## monoclinic CoSb2 (P21/c)
r2SCAN results
modulus of rigidity (G): 73 GPa
Young's modulus (Y): 179 GPa